Calculated properties

Task: estimate the DFT-HSE06 result for the S–Li complex (S_O–Li_i) in monoclinic HfO2 (remark: some electrons of S_O–Li_i(0) may be the host's own; a level of S_O–Li_i may be missing).
Answer: binding energy (positive if they attract) (between neutral defects) 0.28 eV